Simulation summary

Q: What does DFT (PBEsol) give for randomly distributed Si_Pd substitutional defects in hexagonal dipalladium silicide (Pd2Si) [P-62m, hexagonal] (3.2 per 100 lattice sites, or 5% of the Pd sites) (remark: part may come from the host's own distortion; a cell changed shape, which a film might not allow)?
A: The r.m.s. atomic displacement √⟨u²⟩ relative to the lattice sites is 0.15 Å and the largest principal strain against the perfect crystal at equal volume (in any cell, uncertain by up to 2 points) is 4.9 %.

Q: What does DFT (PBEsol) give for randomly distributed Ni vacancies in orthorhombic Al3Ni [Pnma, orthorhombic] (6.2 per 100 lattice sites, or 25% of the Ni sites)?
A: The r.m.s. atomic displacement √⟨u²⟩ relative to the lattice sites is 0.10 Å and the largest principal strain against the perfect crystal at equal volume (in any cell, uncertain by up to 2 points) is 1.5 %.

Q: What does DFT (PBEsol) give for randomly placed C atoms on N sites in HfN [Fm-3m] (5.8 per 100 lattice sites, or 12% of the N sites)?
A: The r.m.s. atomic displacement √⟨u²⟩ relative to the lattice sites is 0.02 Å and the largest principal strain against the perfect crystal at equal volume (in any cell, uncertain by up to 2 points) is 0.2 %.

Task: estimate the DFT (PBEsol) result for randomly placed P atoms on Ta sites in Ta [Im-3m] (6.0 per 100 lattice sites).
Answer: r.m.s. atomic displacement √⟨u²⟩ relative to the lattice sites 0.19 Å and largest principal strain against the perfect crystal at equal volume (in any cell, uncertain by up to 2 points) 1.6 %